With RPBE on rescaled rev-vdW-DF2 geometries, we obtain for interstitial S in the W(110) subsurface (1.8 S/nm², most stable site at a depth of 2.15–4.3 Å) (remark: the same calculation in rev-vdW-DF2 missed its lab check on pure metals; metastable, as a structure with a displaced host atom lies over 1 eV lower) an absorption energy E_abs (S from gaseous H2S minus H2, negative values exothermic) of 6.52 eV and an energy with respect to surface-adsorbed S of 9.18 eV.